At the PET-OMAD-S (machine-learned potential) level, Lu2 Se1 Si1 (space group R-3m) shows a shear modulus (Hill average) of 18.12 GPa, a Young's modulus (Hill average) of 49.22 GPa, an elastic constant C11 of 76.12 GPa, an elastic constant C12 of 36.97 GPa, an elastic constant C13 of 60.54 GPa and an elastic constant C33 of 76.92 GPa.